Calculated properties

SiB4CP4 [R3m], temperature: 300
functional: Boltzmann equation in PET-MAD, on a structure that the potential relaxed and DFT didn't
κC/(κP + κC) at 300 K (phonon BTE, ML potential): 0.16 %
four-phonon scattering rate normalized to the total rate for heat-carrying phonons at 300 K (BTE with MLP force constants): 2.1 %
Λ at κ_cum/κL = 0.5 (MLP-based phonon BTE, 300 K): 573.6 nm
a-axis lattice thermal conductivity at 300 K (BTE, machine-learned potential): 371.32 W/m·K
κL along b at 300 K (BTE, MLIP): 371.32 W/m·K
κph ∥ c (300 K, BTE, ML potential): 305.08 W/m·K

NbMnCo2 [Fm-3m]
functional: r²SCAN
shear elastic modulus: 95 GPa
modulus of elasticity: 244 GPa

Ba3Au3InO6 [#166]
functional: r²SCAN
average O 1s screening shift: 1.20 eV

HfNb2Sn [P42/mmc], (001) surface
functional: GGA-PBEsol
work function φ: 3.71 eV